Computed values

As measured, bulk PbF2 (cubic, Fm-3m) has a band gap of 5.0 eV. With HSE06@PBE, we obtain for a (111)-oriented beta-plumbous fluoride surface (slab thickness = 6.8 Å) a calculated E_gap of 5.70 eV.
With r2SCAN, we obtain for a (10-11)-oriented rhombohedral trinickel disulphide surface (slab thickness = 4.1 Å) (remark: doubtful: it includes the strain energy of another functional's geometry) a surface energy σ of 0.89 J m-2.
With PBE, we obtain for substitutional Ge on the Si site in β-trisilicon tetranitride (1 in every 12 substituted) (remark: doubtful: it includes the strain energy of another functional's geometry) an energy of substitution of 2.60 eV.
With PBE0@PBE, we obtain for a two-dimensional crystal of In4S2SeTe (space group No. 8) (layer count 2) (remark: doubtful) a conduction band minimum below the vacuum level of 4.17 eV.
Calculations on a (010)-oriented CN2Ti2V surface (space group No. 71) (slab thickness = 4.2 Å) with LDA yield an electronic density of states near the Fermi level (within about 0.2 eV) of 0.493 states/eV per atom.
Calculations on a sheet of WS2 (space group P63/mmc) (1 layer) with rev-vdW-DF2 yield a conduction-band effective mass of 0.31 mₑ.
With PET-OMAD-S (machine-learned potential), we obtain for CHf4N3 (space group No. 221) an E_mix (ref. HfN and HfC, both Fm-3m) of -51.66 meV atom⁻¹.
Calculations on substitutional O on the F site in magnesium difluoride (space group No. 152) (5.56% O-doped) with RPBE yield a net magnetic moment of the simulation cell (spin only) of 1 μB and a highest spin magnetic moment among all atomic sites of 0.524 μB.
Calculations on a thin film exposing the (100) face of magnesium metasilicate (thickness ≈ 10 Å, indices referred to the ordered cell, Sn substituted for the outermost Si) with vdW-DF2 yield an IP of 6.71 eV.
Calculations on GeSe6Sn2 (space group No. 12) with PBEsol+D3(BJ) (remark: doubtful: it includes the strain energy of another functional's geometry) yield a formation energy from the elements of -0.29 eV atom⁻¹.
With LDA, we obtain for ordered Sc0.5In0.5N (space group No. 59) a reciprocal of the direction-averaged inverse hole effective mass of 0.556 mₑ, a Hill shear modulus of 120.8 GPa, a Young's modulus (Voigt–Reuss–Hill average) of 303.6 GPa, a Voigt-Reuss-Hill Poisson ratio ν_VRH of 0.257, a longitudinal wave velocity of the polycrystalline aggregate of 7.414 km s⁻¹ and a speed of sound (shear waves, polycrystal) of 4.239 km s⁻¹.
With SevenNet-0 (machine-learned potential), we obtain for KLi4NbO5 (space group No. 2) a formation energy from the elements of -2.21 eV atom⁻¹.
Calculations on a (001)-oriented perovskite lanthanum rhodium oxide surface (slab thickness = 10.9 Å) with PBEsol yield a ⟨d_NN⟩ of 2.080 angstrom, a slab thickness between the outermost nuclei of 9.864 angstrom and a shortest interatomic distance of 1.978 angstrom.
Calculations on a (100)-oriented GeHfSi3Ti surface (space group No. 5) (slab thickness = 4.3 Å) with PBEsol yield a surface energy σ of 1.69 J m-2.
With EAM (force field), we obtain for AuPt3 (space group No. 221) a bulk elastic modulus of 173 GPa.
With AM05, we obtain for HfN3NbZr (space group No. 44) an electronic density of states near the Fermi level (within about 0.2 eV) of 0.321 states/eV per atom.
Calculations on Fe6Ge5SiZr (space group No. 187) with MACE-MPA-0 (machine-learned potential) yield a speed of sound (shear waves, polycrystal) of 3.402 km s⁻¹ and an elastic-constant Debye temperature T_D of 471.4 K.
Calculations on neutral Pd on the Se site (next to 2 Pd and 2 Ta) in a sheet of PdSe5Ta2 (32 atoms per supercell) with WC (remark: doubtful) yield a work function of 4.99 eV.
Calculations on BaSrTi2O6 (space group Fm-3m) with MACE-MPA-0 (machine-learned potential) (remark: doubtful: the cell and its end members may not have kept one structure) yield an E_mix (ref. SrTiO3 and BaTiO3, both I4/mcm) of 6.664 meV atom⁻¹.
With PET-MAD-S 1.6 (machine-learned potential), we obtain for a neutral S-site vacancy (site 2 of 4) in MoS4Ta (space group No. 164) (36-atom host supercell, chemical potentials taken from the elemental phases) (remark: doubtful: it includes the strain energy of another functional's geometry) a formation energy of 3.37 eV.
Calculations on a (100)-oriented sodium tetraselenophosphate surface (space group No. 114) (slab thickness = 11.0 Å) with PBE yield a conduction band minimum below the vacuum level of 3.92 eV.
With revPBE+D3(BJ), we obtain for Bi substituting for Ge (site 3 of 3) in Ge3Si3N8 (space group Pm) (1 in 6) a net magnetic moment of the simulation cell (spin only) of 0.999 μB and a highest spin magnetic moment among all atomic sites of 0.194 μB.
As measured, LiNbO3 (R3c) has a smallest direct gap of 3.9 eV (single crystal, 298 K, direct transition). Calculations on ilmenite lithium metaniobate with HSE06@PBE yield a calculated E_g^dir of 5.910 eV.
Calculations on a sheet of MoAsF (space group R3m) (2 layers) with LDA (remark: doubtful) yield an IP of 5.98 eV.
With PBEsol, we obtain for a (001)-oriented Hf2N3Ti surface (space group No. 139) (slab thickness = 6.7 Å) a work function of 2.43 eV.
With PBE, we obtain for Al2As2In2PSb (space group No. 25) a theoretical density of 4.489 g cm⁻³, a ⟨d_NN⟩ of 2.534 angstrom, a lattice parameter along the a axis of 4.250 angstrom, a lattice parameter b of 8.503 angstrom, a lattice constant c of 6.000 angstrom and a mean separation ⟨d⟩ between indium and its 4 closest neighbors of 2.678 angstrom.
Calculations on InNi2Sb (space group No. 31) with PET-OMat-S (machine-learned potential) yield a formation energy from the elements of -0.14 eV atom⁻¹.
Calculations on a neutral Bi vacancy in BiYO2Te (space group I4mm) (25-atom cell, from the pure elements) with r²SCAN+D3(BJ)-ATM yield a formation energy of 3.27 eV.
With rev-vdW-DF2, we obtain for a two-dimensional crystal of ordered GeS0.5Se0.5 (space group No. 11) (layer count 2) a conduction band minimum below the vacuum level of 3.75 eV.
With revTPSS, we obtain for Al2AsInSb2 (space group No. 156) a calculated widest gap in the density of states around E_F of 0.432 eV and a calculated energy gap between occupied and unoccupied states of 0.432 eV.
With r²SCAN+rVV10, we obtain for a neutral Se-site vacancy (site 4 of 4) in PtSe8Sn3 (space group No. 164) (36-atom host supercell, chemical potentials taken from the elemental phases) a formation energy of 1.51 eV.
Measurements on bulk ZnO (hexagonal, P63mc) find a band gap of 3.3 eV. Calculations on a (110)-oriented B1 zinc monoxide surface (slab thickness = 9.2 Å) with BLYP+D3 (remark: doubtful: so small a gap may close between the k-points) yield a calculated E_gap of 0.04 eV.